Computed values

According to r2SCAN+SOC, rhombohedral Sc4Ir2PdZn [R-3m] has a density of electronic states g(E) within roughly 0.4 eV on either side of the Fermi level of 0.502 states/eV per atom.
According to PBEsol, monoclinic Fe4ZnGa [C2/m] has a density of electronic states g(E) within roughly 0.2 eV on either side of the Fermi level of 0.449 states/eV per atom, a DOS spin polarization near E_F of 11.44 %, a G_H of 65.62 GPa, a VRH-averaged elastic modulus E of 175.7 GPa, a maximum local spin moment of 2.262 μB and a polycrystalline Poisson's ratio ν (Hill average) of 0.339.
According to PBEsol+DMFT, Cr substituting for Ge in Ni2GeO4 [Fd-3m] (1 in 4) has a largest paramagnetic-state d-shell local moment at long times of 1.919 μB and a max. d-shell μ_inst of 2.240 μB.
At the r²SCAN level, tetragonal Mg2AgGaSe4 [I-42m] shows a heat of formation of -1.00 eV atom⁻¹.
According to HSE06, the (110) surface of tetragonal Fe3PtNi2 [P4/mmm] (film thickness 3.6 Å) has a magnetization M of 2.01 μB per atom.
At the HSE06 level, Ba2Ti2O5 [P4/mmm] shows a density of electronic states g(E) within roughly 0.4 eV on either side of the Fermi level of 0.281 states/eV per atom.
At the MS-B86bl level, the (010) surface of orthorhombic RhCoCuAl3 [Amm2] (film thickness 6.2 Å) shows a vacuum work function of 4.70 eV.
According to r2SCAN+D3(BJ), Br incorporated on the O sublattice (site 2 of 3) in Ruddlesden–Popper Sr3V2O7 [I4/mmm] (substitution level 1/28) has a DOS spin polarization near E_F of 95.17 %, a net spin magnetisation per cell of 8.999 μB and a maximum local spin moment of 1.056 μB.
At the PBEsol level, Zr3O [P6322] shows a heat of formation of -1.49 eV atom⁻¹.
According to LDA, Ga incorporated on the Nb sublattice in cubic Li3NbO4 [I-43m] (substitution level 1/4) has a net spin magnetisation per cell of 2 μB and a maximum local spin moment of 0.531 μB.
According to r²SCAN, Si substituting for O (2-fold site) in palmierite-type Ba3Nb2O8 [R-3m] (1 in 32) has a substitution energy of 8.16 eV.
According to LDA, the (110) surface of tetragonal ordered W1.5Mo0.5Cr [P4/mmm] (film thickness 6.5 Å) (remark: doubtful: it includes the strain energy of another functional's geometry) has a γ_surf of 3.55 J/m^2.
According to PBEsol, As incorporated on the Si sublattice in modified spinel Zn2SiO4 (substitution level 1/4) (remark: doubtful: the moment doesn't fit the electron count, so bands are partly filled on this k-mesh) has a theoretical width of the largest electronic gap close to E_F of 1.120 eV and a theoretical highest occupied to lowest unoccupied eigenvalue gap of 0.000 eV. Experimentally, undoped Zn2SiO4 (willemite, R-3) has a band gap of 5.4 eV.
According to SG4, tetragonal Mg5Ag4Cu [P4/mmm] (remark: doubtful: it includes the strain energy of another functional's geometry) has a heat of formation of -0.19 eV atom⁻¹.
According to r²SCAN, Ge incorporated on the Ga sublattice (next to 3 N) in monoclinic Ga3Al3N2P4 [Pm] (substitution level 1/6) has a substitution energy of 1.87 eV.
According to HSE06+D3, a sheet of SnPtSSe3 [Cm] (1 layer) has a mean NN distance of 2.478 Å, an out-of-plane distance between the outermost atoms of 2.876 Å, a unit-cell parameter a of 3.707 Å and a cell parameter along the b axis of 6.398 Å.